Calculated properties

Task: estimate the DFT-PBEsol result for Au(Fe) (site 2 of 2) in Fe1 Si2 (space group Cmce, no. 64) (1 in every 8 substituted) (remark: doubtful).
Answer: substitution energy 3.24 eV